r²SCAN+rVV10 run on Ta2Se3(10-1)/RbGeI3(110) junction (remark: this method failed a lab check: work of separation) finished: interfacial work of separation = 0.21 J/m2
r²SCAN+rVV10 run on Re(0001)/Hf3Si2(110) junction finished: interfacial work of separation = 4.79 J/m2, shortest distance across the interface = 2.35 Å, CPD = 0.66 eV
r²SCAN+rVV10 run on Ta(100)/Cu2MgSiSe4(010) junction (remark: this method failed a lab check: work of separation) finished: interfacial work of separation = 2.38 J/m2
r²SCAN+rVV10 run on Pd(001)/B-type pentoxide-structured Ta2O5(111) (remark: this method failed a lab check: a work of adhesion's change between two substrates) finished: interfacial work of separation = 1.14 J/m2, metal–substrate work of adhesion W_a (not exceeding 2σ_metal) = 1.14 J/m2, wetting angle θ = 117 degrees